Computed values

Task: estimate the GGA-PBEsol result for In3Ga5P2As6 [R3m] (+3.6% shear strain between [1-100] and [0001]).
Answer: total energy per atom referenced to zero strain 2.927 meV per atom and shear stress σ_s 1.074 GPa

Task: estimate the HISS result for L12 Ni3Co [Pm-3m].
Answer: N(E) within ~0.2 eV of E_F 0.382 states/eV per atom, electron spin polarization in an energy window around E_F -48.90 % and largest atomic spin magnetic moment 2.223 Bohr magnetons
In experiments on Ni3Co (Fm-3m), the ordered moment is 1.9 μB (for Co, neutron diffraction).

Task: estimate the HSE result for Ru₅Mo [P-62m, hexagonal].
Answer: theoretical band-gap energy 0.00 eV

Task: estimate the GGA-PBEsol result for RhKSe₂ [R-3m, rhombohedral].
Answer: c13 35.95 GPa, c33 67.37 GPa, c44 28.66 GPa, Voigt-Reuss-Hill Poisson ratio ν_VRH 0.276, longitudinal sound speed in the polycrystalline material 4.203 km/s and S-wave velocity of the polycrystalline material 2.339 km/s